First-principles data

We ran DFT (PBEsol) on a (010)-oriented orthorhombic Hf₃Pt₂PdZnIn₂ surface in Amm2 (12.9 Å thick film) and found that its average DOS within approximately ±0.2 eV of the Fermi level is 0.696 states/eV per atom.
We ran rev-vdW-DF2 on the (111) surface of Mn3Ir in Pm-3m (8.2 Å film) (remark: doubtful) and found that its average DOS within approximately ±0.2 eV of the Fermi level is 1.274 states/eV per atom and its spin polarisation near the Fermi level is -1.68 %.
We ran DFT (PBEsol) on the (010) surface of SrAg2GaSn in Imm2 (4.5 Å film) and found that its average DOS within approximately ±0.2 eV of the Fermi level is 0.582 states/eV per atom.
We ran DFT-LDA on monoclinic Al₂Cu in P2₁/m and found that its average DOS within approximately ±0.2 eV of the Fermi level is 0.303 states/eV per atom.
When a (010)-oriented monoclinic Sc₆Te₃SeS₂ surface in C2/m (5.8 Å thick film) is calculated with HSE12s, the average DOS within approximately ±0.2 eV of the Fermi level is 0.558 states/eV per atom.
We ran DFT (r2SCAN) on a (100)-oriented tetragonal LaZnSi surface in I4̄m2 (8.5 Å thick film) and found that its average DOS within approximately ±0.2 eV of the Fermi level is 0.602 states/eV per atom.
We ran DFT (r2SCAN) on hexagonal Sc₃Ga in P6₃/mmc and found that its average DOS within approximately ±0.2 eV of the Fermi level is 1.618 states/eV per atom.
When Nb3Cr in Fm-3m is calculated with DFT (r2SCAN), the average DOS within approximately ±0.2 eV of the Fermi level is 1.242 states/eV per atom and the average v_F is 4.865 10⁵ m/s.
When SrPd2Ga in P63/mmc is calculated with DFT (PBEsol), the average DOS within approximately ±0.2 eV of the Fermi level is 0.465 states/eV per atom, the G_Hill is 27.66 GPa, the Young's modulus E in the Hill approximation is 72.07 GPa, the elastic tensor component C11 is 132.6 GPa, the elastic tensor component C12 is 66.00 GPa and the elastic tensor component C13 is 30.24 GPa.
We ran hybrid DFT (HSE06) on the (110) surface of Sc2NiIn in P4/mmm (11.2 Å film) and found that its average DOS within approximately ±0.2 eV of the Fermi level is 0.512 states/eV per atom.
We ran HISS on a (010)-oriented orthorhombic YbPtGe surface in Pnma (6.5 Å thick film) and found that its average DOS within approximately ±0.2 eV of the Fermi level is 0.570 states/eV per atom.
When tetragonal HfZrAuAg in P4mm is calculated with HSEsol, the average DOS within approximately ±0.2 eV of the Fermi level is 0.424 states/eV per atom and the average v_F is 5.423 10⁵ m/s.
We ran DFT (PBEsol) on the (010) surface of Sc2CoAs in Amm2 (10.7 Å film) and found that its average DOS within approximately ±0.2 eV of the Fermi level is 0.640 states/eV per atom, its spin polarisation near the Fermi level is -5.42 % and its maximum site-projected spin moment is 0.661 μB.
We ran hybrid DFT (HSE06) on the (110) surface of Sc5PtAu4 in P4/mmm (9.4 Å film) (remark: doubtful) and found that its average DOS within approximately ±0.2 eV of the Fermi level is 0.554 states/eV per atom.
When a (110)-oriented tetragonal Rh₂NiAl₃ surface in P4/mmm (6.3 Å thick film) is calculated with hybrid DFT (HSE06), the average DOS within approximately ±0.2 eV of the Fermi level is 0.257 states/eV per atom.
When the (100) surface of W7Mo5 in C2/m (13.3 Å film) is calculated with hybrid DFT (HSE06), the average DOS within approximately ±0.2 eV of the Fermi level is 0.478 states/eV per atom.
When Ga3NAsSb in Imm2 is calculated with r2SCAN+SOC, the average DOS within approximately ±0.2 eV of the Fermi level is 0.175 states/eV per atom.
We ran DFT (PBEsol) on a (001)-oriented tetragonal Pt₄Cu₅ surface in I4/mmm (5.7 Å thick film) and found that its average DOS within approximately ±0.2 eV of the Fermi level is 0.986 states/eV per atom.
We ran HISS on Zr4TaN4 in I4/m and found that its average DOS within approximately ±0.2 eV of the Fermi level is 0.208 states/eV per atom.
When MoRu2Co in P-6m2 is calculated with DFT (PBEsol), the average DOS within approximately ±0.2 eV of the Fermi level is 1.079 states/eV per atom, the average v_F is 3.768 10⁵ m/s, the spin polarisation near the Fermi level is 0.81 %, the G_Hill is 134.6 GPa, the Young's modulus E in the Hill approximation is 349.2 GPa and the elastic tensor component C11 is 459.6 GPa.
When a (0001)-oriented rhombohedral Co surface in R3̄m (6.7 Å thick film) is calculated with DFT (r2SCAN), the average DOS within approximately ±0.2 eV of the Fermi level is 0.778 states/eV per atom and the maximum site-projected spin moment is 2.110 μB.
When bcc V is calculated with DFT-LDA, the average DOS within approximately ±0.2 eV of the Fermi level is 1.762 states/eV per atom and the average v_F is 4.065 10⁵ m/s.
When the (100) surface of BaMnRhP2 in I-4m2 (7.8 Å film) is calculated with WC, the average DOS within approximately ±0.2 eV of the Fermi level is 0.575 states/eV per atom, the spin polarisation near the Fermi level is -38.91 % and the maximum site-projected spin moment is 2.828 μB.
When a (112̄0)-oriented rhombohedral LaZnAsN surface in R3m (7.9 Å thick film) is calculated with DFT (PBEsol), the average DOS within approximately ±0.2 eV of the Fermi level is 0.677 states/eV per atom.